a-InGaZnO4 obtained at a quenching rate of 270 K ps⁻¹, O atom (bonded to 1 In, 1 Ga and 1 Zn at 1.87 to 2.14 Å), no defects, quench #7
functional: r2SCAN with semicore states
remark: such values missed their lab check; a learned potential made the glass
oxygen-17 quadrupolar coupling C_Q: 3.30 MHz